With r²SCAN+rVV10 with HSE06 band edges, we obtain for P-4m2 Si3Ge(112) [diamond structure (110)] on Cmc21 Bi2SiO5(110) a valence band step from the substrate to the film of 2.27 eV and a conduction band step from the substrate to the film of -0.640 eV.
With r²SCAN+rVV10 with HSE06 band edges, we obtain for Cu2ZnSiS4 (010) [Pmn21] on a KPrS2 (0001) [R-3m] substrate (remark: 4f levels left out) a valence band step from the substrate to the film of -2.28 eV and a conduction band step from the substrate to the film of -2.66 eV.